Simulation summary

α-cristobalite SiO2(101) surface with 4.9 single silanol groups per nm², band of the bend of OH bonded to Si (mixed with the Si-O stretch of OH bonded to Si; motion of the slab's own bonds; 2 modes per cell) at the reacting site before the step O-H* + Mo(NMe2)4 → O-Mo(NMe2)3* + HNMe2, in-plane cell area of 1.6 nm² / PBEsol (remark: not checked against measurements; rough, from few k-points) / total in-plane IR intensity per cell (both components added) 190 km/mol